DFT results

Calculations on a (11-20) slab of ilmenite-type zinc metatitanate (thickness t = 5.1 Å) with PBEsol yield a valence band maximum below the vacuum level of 6.87 eV.

Calculations on a neutral O-site vacancy (site 2 of 8) in Hf3O8Zr in P1 (24-atom cell, chemical potentials of the pure elements) with PBE yield a defect formation enthalpy ΔH_f of 6.19 eV.

Calculations on a neutral Si-site vacancy (site 2 of 3) in GeN8Si3Zn4 in P1 (32-atom host supercell) with LDA (remark: doubtful: the moment doesn't fit the electron count, so bands are partly filled on this k-mesh) yield a calculated widest gap in the density of states around E_F of 2.468 eV and a calculated gap between the highest occupied and lowest unoccupied levels of 0.000 eV.

With PBEsol, we obtain for the (001) surface of Ta2C in Pbcn (5.4 Å film) a nearest-neighbor distance averaged over all atoms of 2.084 Å, a distance between the top and bottom atomic planes of the slab of 3.882 Å and a minimum atomic pair distance r_min of 2.052 Å.

Calculations on Al5As6In in P31m with GFN1-xTB (tight binding) yield a mixing energy relative to InAs and AlAs in the P3m1 structure of -151.4 meV atom⁻¹.

Calculations on a neutral Ge-site vacancy in GeMoSi3W in Amm2 (36-atom cell, chemical potentials of the pure elements) with PBE yield a defect formation enthalpy ΔH_f of 1.90 eV.

With PBEsol, we obtain for a (100) slab of GePt2Si in Pmn2_1 (thickness t = 3.6 Å) a surface energy of 1.13 J m⁻².

With r2SCAN, we obtain for a (110) slab of cubic boron monoarsenide (thickness t = 11.8 Å) a nearest-neighbor distance averaged over all atoms of 2.045 Å, a distance between the top and bottom atomic planes of the slab of 10.50 Å and a minimum atomic pair distance r_min of 2.001 Å.

With PBEsol, we obtain for the (110) surface of MnAu4 in I4/m (9.1 Å film) (remark: doubtful: the result may have an error that comes from the set-up or the analysis) a largest single-site spin moment (m_max) of 3.985 μ_B.

With PBE, we obtain for neutral H at an interstitial site in AsGaInP in R3m (-0.75% biaxial strain in the (0001) plane of the ordered structure, 28-atom supercell, referenced to the pure elements) a defect formation enthalpy ΔH_f of 1.58 eV.

Calculations on a (110) slab of B1 calcia (thickness t = 10.2 Å) with PBE yield a surface energy of 1.45 J m⁻². Experimentally, CaO (Fm-3m) has a mean surface energy of 1.37 J/m² (296 K, surface enthalpy from heat of dissolution of powder, heat of solution calorimetry).

Calculations on In2N4ScY in R-3m with HSEsol yield a calculated electronic band gap of 3.03 eV.

Calculations on BiSbSeTe2 in R3m with PBE+D3 (remark: doubtful: the gap is so narrow that the bands may be inverted) yield an electron effective mass of 0.10 mₑ.

Calculations on neutral antisite Li on the S sublattice in dilithium sulfide in Immm ((110) biaxial strain ε = +3.6%, 24-atom cell, Li-rich limit) with PBEsol (remark: doubtful: it includes the strain energy of another functional's geometry) yield a defect formation enthalpy ΔH_f of 2.19 eV.

Calculations on Fe3Ni4 in C2/m with EAM (force field) yield a softest optical mode frequency at q = 0 (negative if unstable) of 110.9 cm^-1.

Calculations on Bi4S2Se3Te in Cm with PBE+D3(BJ) (remark: doubtful: the gap is so narrow that the bands may be inverted) yield a hole effective mass (harmonic mean over directions) of 0.174 mₑ.